Simulation summary

| formula | space group | system | method | remark | result | experimental value |
|---|---|---|---|---|---|---|
| tetragonal Ba₃Sc₂Cu₂O₅S₂ | No. 139 | under uniaxial strain of -2.25% in the [001] direction | r2SCAN | without LO-TO splitting | ω_max(Γ) 731 1/cm | - |
| rhombohedral cadmium cyanamide (CdCN₂) | No. 166 | - | PBEsol | - | computed band gap 2.3 eV | - |
| hexagonal lithium iodate | - | +1.6% (0001) biaxial strain, out-of-plane dimension fixed | r2SCAN | - | computed band gap 4.3 eV | unstrained LiIO3 (P63): optical gap = 4.0 eV (single crystal, approximate one-photon absorption edge) |
| monoclinic Ge₂S₃ | No. 12 | - | LDA | - | lowest zone-center optical phonon frequency (negative if imaginary) 71.52 1/cm | - |
| rhombohedral chromium aluminum hydride (CrAlH₆) | No. 148 | - | HSE12s | - | cell volume per atom 9 A^3/atom | - |
| VPd2Pt | P4/mmm | - | SevenNet-l3i5 (machine-learned potential) | - | Voigt–Reuss–Hill shear modulus 76.46 GPa; E_Hill 203.1 GPa; elastic constant C11 259.8 GPa; elastic constant C12 164.9 GPa; elastic constant C13 163.1 GPa; elastic constant C33 275.3 GPa | - |
| orthorhombic Li₂Ni₄As₃P | No. 38 | - | PBEsol | - | density of states N(E) averaged over approximately EF ± 0.4 eV 0.553 states/eV per atom; Voigt–Reuss–Hill shear modulus 22.83 GPa; E_Hill 63.60 GPa; max. Γ phonon freq. (computed cell) 379.7 1/cm; ΔE_mix vs. I4/mmm LiNi₂P₂ and I4/mmm LiNi₂As₂ 6.079 meV atom⁻¹; Poisson's ratio from the Hill-averaged bulk and shear moduli 0.393 | - |
| monoclinic gold tin bismuth antimonide (Au₃Sn₆BiSb₂) | No. 12 | - | r2SCAN | - | shortest Sn–X distance (X in the first shell) 2.807 Å; distance from Sn to its farthest first-shell neighbor 3.143 Å | - |
| rhombohedral LiNbTeO₆ | No. 146 | - | HSE06 | - | computed Eg (direct) 4.260 eV | - |
| orthorhombic potassium sodium silver telluride (K₃NaAg₂Te₃) | No. 38 | - | r2SCAN | - | formation energy from the elements -0.9 eV per atom | - |
| CsKScBiTe4 | P2/m | - | PET-MAD-S 1.6 (machine-learned potential) | - | polycrystalline transverse sound velocity 1.808 km/s; Debye temperature derived from elastic moduli 179.7 K | - |
| Zn2SbTe | P-6m2 | - | PBEsol | - | cell volume per atom 22 A^3/atom | - |